Q: What does DFT (PBEsol) give for tetragonal HfPd2In (space group No. 123)?
A: The mean atomic volume is 17.3 Å³/atom.

Q: What does HSE06 hybrid DFT give for tetragonal WNi2 (space group No. 139)?
A: The frequency of the lowest Γ-point optical mode (negative values denote imaginary frequencies) is 141.8 cm^-1.

Task: estimate the HSE06+D3 result for monoclinic C4H12Al2B12Cl12 (space group No. 14) (at 2 GPa).
Answer: calculated minimum direct band gap 4.421 eV

Task: estimate the MACE-MPA-0 (machine-learned potential) result for hexagonal MoCu3 (space group No. 194).
Answer: formation energy from the elements 0.34 eV atom⁻¹

Task: estimate the r2SCAN meta-GGA result for Zr5Ni2Pd (space group P-4m2).
Answer: mean atomic volume 18.3 Å³/atom

Q: What does MACE-MPA-0 (machine-learned potential) give for monoclinic Cd5SnSTeSe4 (space group No. 8)?
A: The formation energy from the elements is -0.44 eV atom⁻¹.

Q: What does DFT (PBEsol) give for monoclinic BaSeF6 (space group No. 5) (on the lattice of BaSF6)?
A: The median energy of optical transitions is 9.326 eV.

Q: What does DFT (PBEsol) give for Mo2WGe2 (space group P4/mbm)?
A: The mean atomic volume is 15.0 Å³/atom.

Task: estimate the optB88-vdW result for tetragonal Ti2MoPd (space group No. 123).
Answer: formation energy from the elements -0.46 eV atom⁻¹

Q: What does TM give for tetragonal Nb4Ru5Al (space group No. 123) (remark: doubtful: it includes the strain energy of another functional's geometry)?
A: The formation energy from the elements is -0.35 eV atom⁻¹.

Task: estimate the DFT (PBEsol) result for monoclinic FePtSe4 (space group No. 14) (remark: doubtful; without LO-TO splitting).
Answer: ω_max(Γ) 282 cm^-1

Task: estimate the DFT (PBEsol) result for hexagonal Mn3CdGe2 (space group No. 191).
Answer: total magnetic moment per atom 1.15 Bohr magnetons per atom

Q: What does HISS give for α-NiMoO4 (space group No. 12) (+0.8% biaxial strain in the (001) plane)?
A: The calculated energy band gap is 4.92 eV.
In the lab, unstrained NiMoO4 (C2/m) shows a band gap of 2.0 eV.

Q: What does r2SCAN meta-GGA give for monoclinic In4BiAs2Sb (space group No. 5)?
A: The relative energy E_rel (reference: P-4m2 ordering) is 0.592 meV atom⁻¹.

Q: What does HSE06 hybrid DFT give for tetragonal InGa2 (space group No. 139) (+3% biaxial strain in the (001) plane)?
A: The calculated energy band gap is 0.00 eV.

Q: What does DFT-LDA give for trigonal Sn4Ge2STe5 (space group No. 156)?
A: The calculated minimum direct band gap is 0.475 eV.